Simulation summary

With DFT (PBEsol), we obtain for Al2CaSi2Y (space group C2/m, monoclinic) a compression modulus of 72 GPa.
Calculations on neutral antisite Y on the Sc sublattice (site 1 of 4) in AlN6Sc4Y (space group Pm, monoclinic) (24-atom cell) with vdW-DF-cx yield a calculated energy gap between occupied and unoccupied states of 0.183 eV.